Computed values

r2SCAN meta-GGA predicts that Zr2Au [C2/m] has an electric field gradient Vzz at Au of -19.8 ×10²¹ V/m², an asymmetry parameter of the electric field gradient at Au of 0.70, a magnitude of the Au quadrupole coupling constant of 262 MHz and a frequency of the uppermost Au NQR line of 141 MHz.
r2SCAN + spin-orbit coupling predicts that holes in YInTeO6 [P-31c] (remark: The holes are so heavy that they may hop rather than move in bands, which the calculation assumes) has a (S²σ/τ)_max at T = 300 K of 17 ×10¹⁰ W/(m K² s).
r2SCAN + spin-orbit coupling predicts that Ni3Pd2Pt3 [Pmmm] has a MAE density of 1.15 MJ/m³, a magneto-crystalline anisotropy energy E_MCA of 0.26 meV per magnetic atom, a magnetic anisotropy field HK of 6.3 T, a magnetic hardness parameter κ of 2.61 and an upper bound on (BH)_max of 42 kJ/m³.
r2SCAN + spin-orbit coupling gives Sr5Ge2N6 [C2/c] an undoped electrical conductivity over relaxation time along the best-conducting direction at 900 K of 8.7e-05 ×10¹⁸ per Ω m s, a second-largest principal value of intrinsic σ/τ at 900 K of 7.6e-05 ×10¹⁸ per Ω m s and a σ3/τ (undoped, 900 K) of 7.3e-05 ×10¹⁸ per Ω m s.
r2SCAN+rVV10 gives Y4ZnPTe2 [P2/m] a ΔHf of -1.34 eV per atom.
r2SCAN+rVV10 predicts that WTcTe4 [P1] has a computed E_gap with SO coupling of 0.00 eV.
r2SCAN meta-GGA predicts that VRhPdAu [P4mm] has a magnetic transition temperature (MFA) of 249 K and a Curie-Weiss temperature θCW of 223 K.
r2SCAN + spin-orbit coupling gives Ti2Ta2Co [I4/mmm] a MAE density of -0.29 MJ/m³ and a magneto-crystalline anisotropy energy E_MCA of -0.14 meV per magnetic atom.
r2SCAN meta-GGA gives Y3Ag4Sn2Si2 [Immm] a 44 component of the elastic stiffness tensor in Voigt notation of 16.6 GPa.
r2SCAN meta-GGA gives Ta3WMo [C2/m] a real part of the dielectric constant at a wavelength of 633 nm of -0.26.
r2SCAN meta-GGA predicts that Sc2Ni3IrGe4 [P-4m2] has a magnitude of the Ir quadrupole coupling constant of 87.0 MHz and a frequency of the uppermost Ir NQR line of 43.5 MHz.
r2SCAN meta-GGA gives Ba2RhAuGa [P4/nmm] an electric field gradient Vzz at Au of -2.24 ×10²¹ V/m², an asymmetry parameter of the electric field gradient at Au of 0.00, a magnitude of the Au quadrupole coupling constant of 29.6 MHz and a frequency of the uppermost Au NQR line of 14.8 MHz.
r2SCAN+rVV10 shifted to the HSE06 gap gives NbTcS4 [Pm] an optical absorption coefficient for vertical transitions at a wavelength of 589 nm of 24 per μm.
r2SCAN + spin-orbit coupling predicts that GeVF5 [C2/c] has a V orbital moment for magnetization along [1 0 −0.16] of -0.043 μB and a V orbital moment for magnetization along [0.38 0 1] of -0.035 μB.
r2SCAN+rVV10 predicts that Se0.65Sb0.35 glass has an average coordination number of 2.405 and an average bond length of 2.598 Å.
r2SCAN meta-GGA predicts that TiNiPtGa [I-4m2] has an electric field gradient Vzz at Pt of -2.67 ×10²¹ V/m² and an asymmetry parameter of the electric field gradient at Pt of 0.00.
r2SCAN meta-GGA gives the Mössbauer signal from 193Ir nuclei in IrCu3 [P4/nmm] a ΔEQ(Ir) of 0.10 mm/s, an electric field gradient Vzz at Ir of 0.68 ×10²¹ V/m² and an asymmetry parameter of the electric field gradient at Ir of 0.00.
r2SCAN meta-GGA gives a film of a-Al0.8Si0.2O1.37N0.15 on GaAs (remark: a learned potential made the glass; this method failed its lab check) a dielectric layer mass density of 2.799 g/cm³ and a high-frequency dielectric constant of the insulator of 2.702.
HSE06 + spin-orbit coupling predicts that holes in HfSiTe [P4/nmm] has a thermoelectric power at 300 K and a carrier density of 1e+18 cm⁻³ of -1 μV K⁻¹ and a thermoelectric power at 300 K and a carrier density of 1e+19 cm⁻³ of -1 μV K⁻¹.
r2SCAN meta-GGA gives the Mössbauer signal from 121Sb nuclei in Sc6CrSb2 [P-62m] a Sb quadrupole coupling constant of -0.76 mm/s and an electric field gradient Vzz at Sb of 1.73 ×10²¹ V/m².
r2SCAN meta-GGA gives SrIrGe [P63/mmc] an electric field gradient Vzz at Ir of 13.3 ×10²¹ V/m² and an asymmetry parameter of the electric field gradient at Ir of 0.00.
r2SCAN+rVV10 gives Tl3Cd2NpSe6 [C2/m] a barycentre of the filled part of the Np 5f band referenced to the valence band edge Ev of -1.28 eV and a barycentre of the filled part of the Se 4p band referenced to the valence band edge Ev of -2.34 eV.
r2SCAN+U predicts that Rb2EuCl4 [I4/mmm] has a Curie-Weiss temperature θCW of -2.0 K.
r2SCAN + spin-orbit coupling predicts that GaRhS3 [Pnma] has a Seebeck coefficient S of the undoped material at 900 K of -3 μV K⁻¹.
r2SCAN+rVV10 with HSE06 band edges predicts that the trigonal La2O3 (01-11)/rhombohedral GeSb2Te4 (0001) interface (remark: this method missed its lab check) has an electron barrier from GeSb2Te4 into La2O3 of 3.49 eV.
r2SCAN meta-GGA predicts that the Mössbauer signal from 189Os nuclei in Pr3OsO7 [Cmcm] has an Os quadrupole coupling constant of 13.21 mm/s, an electric field gradient Vzz at Os of 18.5 ×10²¹ V/m² and an asymmetry parameter of the electric field gradient at Os of 0.23.
r2SCAN + spin-orbit coupling predicts that Fe14IrZn [Cmmm] has an orbital moment μL of Ir for b-axis magnetisation of 0.063 μB and an orbital moment of Ir for c-axis magnetisation of 0.067 μB.
HSE06 + spin-orbit coupling predicts that conduction-band electrons in Bi2Ge3Se6 [R3m] has a (S²σ/τ)_max at T = 300 K of 0.14 ×10¹⁰ W/(m K² s), a (S²σ/τ)_max at T = 600 K of 1.7 ×10¹⁰ W/(m K² s) and a (S²σ/τ)_max at T = 900 K of 2.6 ×10¹⁰ W/(m K² s).
HSE06 + spin-orbit coupling gives BiTeSe3 [P21/m] a S (undoped, highest-σ direction, 300 K) of 3 μV K⁻¹, a S (undoped, highest-σ direction, 600 K) of 5 μV K⁻¹, a S (undoped, highest-σ direction, 900 K) of 2 μV K⁻¹, a S (undoped, second-best conducting axis, 300 K) of -6 μV K⁻¹, a S (undoped, second-best conducting axis, 600 K) of -7 μV K⁻¹ and a S (undoped, second-best conducting axis, 900 K) of -8 μV K⁻¹.
r2SCAN+U gives InW2O2F6 [Cm] a total density of states (TDOS) at EF of 0.06 per eV per atom, a band-structure Sommerfeld coefficient γ_band of 1.6 mJ/(mol K²) and a total DOS at the Fermi energy calculated with SOC of 0.07 per eV per atom.
r2SCAN + spin-orbit coupling gives holes in LaAgSnTe3 [P21/m] (remark: The undoped crystal's own electrons and holes change the coefficient by 10 μV/K or more up to 10¹⁸ per cm³ at 900 K, and the second set's often at heavier doping and lower temperature too. Those values hang on the gap, and on giving electrons and holes the same relaxation time. r2SCAN usually makes a gap too narrow. HSE06 gives these bands a gap of 1.11 eV) a thermoelectric power at 600 K and a carrier density of 1e+21 cm⁻³ of 53 μV K⁻¹.
r2SCAN+rVV10 predicts that Ba7LaRh3 [R3m] has a total density of states (TDOS) at EF of 0.54 per eV per atom and a band-structure Sommerfeld coefficient γ_band of 13.9 mJ/(mol K²).